Task: estimate the r2SCAN ΔSCF on r2SCAN+rVV10 geometries result for a surface Ge atom (bonded to 3 Ge, and to Sn of the adsorbate; level with the adsorbate-free surface's top heavy atom) beside the adsorbed product of the step Ge-H* + Sn(NMe2)4 → Ge-Sn(NMe2)3* + HNMe2 on 2×1-reconstructed Ge(100) slab with both atoms of every dimer singly H-terminated (at a coverage of 0.78/nm²) (remark: its lab check passed, but had no case like this; a 3p hole stands in for the 3d one; the product may have lower forms).
Answer: core-level Ge 3d5/2 binding energy (from the vacuum level of the adsorbate-free surface, calibrated to one measured line) 33.68 eV, core-level Ge 3d5/2 binding-energy shift (relative to the substrate's own line) 0.02 eV, initial-state part of the Ge 3d5/2 shift (relative to the substrate's own line) -0.03 eV and final-state (screening) part of the Ge 3d5/2 shift (relative to the substrate's own line) 0.05 eV